First-principles data

Compound	Symmetry	Case	Functional	Remark	Result
bulk crystalline InF3	R-3c	etch reaction InF3(s) + H(Me2amd)(g) → InF2(Me2amd)(g) + HF(g) (Me2amd = N,N'-dimethylacetamidinate)	rev-vdW-DF2//r2SCAN+rVV10	only r2SCAN+rVV10 has a lab check's verdict	overall reaction energy per atom removed 2.23 eV
the gas-phase reaction WF4(OH)2 → WF4(OH) + OH	-	-	ωB97M(2)//PBE0-D3(BJ)	not checked against measurements	bond dissociation enthalpy at 298 K 373.9 kJ/mol
Ru(0001) slab with an ordered (2×2) overlayer of O adatoms in threefold hcp positions (¼ monolayer)	-	Mo atom (in ClMoO2; bonded to 2 O and Cl, and to O of the surface) of the adsorbed product of the step MoO2Cl2 → MoO2Cl* + Cl*, surface coverage 0.99 nm⁻²	r2SCAN ΔSCF on r2SCAN+rVV10 geometries	not checked against measurements; the product may have lower forms; less sure for a transition metal in a compound	core-level Mo 3d5/2 binding-energy shift (relative to Mo bonded to 2 O and 2 Cl in gaseous MoO2Cl2, after adding the adsorbate-free surface's work function) -4.39 eV; initial-state part of the Mo 3d5/2 shift (relative to Mo bonded to 2 O and 2 Cl in gaseous MoO2Cl2, after adding the adsorbate-free surface's work function) -0.66 eV; final-state (screening) part of the Mo 3d5/2 shift (relative to Mo bonded to 2 O and 2 Cl in gaseous MoO2Cl2, after adding the adsorbate-free surface's work function) -3.73 eV
atomic N/RuO2(110), clean surface	-	coverage of 0.85 nm⁻²	rev-vdW-DF2	the same calculation in r2SCAN+rVV10 missed its lab check; at best metastable, as a reacted form is lower in r2SCAN+rVV10	adsorption energy (negative if bound) -4.00 eV; adsorption energy (against half a free N2 molecule) 1.16 eV
H diffusion along the Σ9 (114)[1-10] symmetric tilt grain boundary in bcc Mo	-	-	PBEsol	the same calculation in r2SCAN missed its lab check	migration barrier of the interstitial H (along [1-10]) 0.31 eV; migration barrier of the interstitial H (along [22-1]) 1.05 eV
cyclo[CH(SiH)CHCHCHCH](a) → Cp(a) + SiH(a) step on a NiSi2(111) slab with Si termination	-	-	optB88-vdW//rev-vdW-DF2	not checked against measurements	reaction energy (each species adsorbed separately) 0.19 eV
beta-Si3N4	P63/m	interstitial Ag, net spin 1 μB at charge 0 and 0 μB at charge -1	DD-r2SCAN	such values missed their lab check	emission width at 0 K (electron capture at charge 0) 0.48 eV; emission width at 0 K (hole capture at charge -1) 0.61 eV
4H-SiC	-	P substitutional on C adjacent to a F substitutional on C, lowest-energy configuration for each charge state	DD-r2SCAN	not checked against measurements	transition level above valence band (+2/+1) 2.54 eV; pressure coefficient of the transition level's height above the valence band (+2/+1) 11 meV/GPa; pressure coefficient of the transition level's depth below the conduction band (+2/+1) -8 meV/GPa